Compound & Symmetry & Case & Method & E$_{surf}$ [J m-2] \\
\hline
barium borate & R3c & (01$\bar{1}$2)-oriented surface & r2SCAN+rVV10 & 0.61 \\